Simulation summary

Q: What does HSE06 on r2SCAN geometries give for an O atom (bonded to 1 Ga and 3 Zn; 3.93 Å from the defect) at interstitial H (charge +1; as a hydroxyl; nearest metals Zn at 2.6 Å, Ga at 2.8 Å, In at 2.8 Å, In at 2.8 Å and Ga at 2.9 Å) in In-Ga-Zn oxide (amorphous, 2:1:3 metal atomic ratio) (remark: such values missed their lab check; a learned potential made the glass; includes a lasting rearrangement of the glass)?
A: The ¹⁷O quadrupolar coupling constant C_Q is 2.56 MHz.

Q: What does r2SCAN give for an O atom (bonded to 3 Zn; 3.73 Å from the defect) at interstitial H (charge -1; as a hydroxyl; nearest metals Zn at 2.6 Å, In at 2.6 Å, In at 2.9 Å, In at 2.9 Å and In at 3.0 Å) in amorphous In-Ga-Zn oxide (In:Ga:Zn = 2:1:2) (remark: such values missed their lab check; a learned potential made the glass; it may ionize in a larger cell; metals trap two of the electrons, and in HSE06 such forms are almost never as stable as charge +1)?
A: The ¹⁷O quadrupolar coupling constant C_Q is 3.27 MHz and the EFG asymmetry parameter η is 0.18.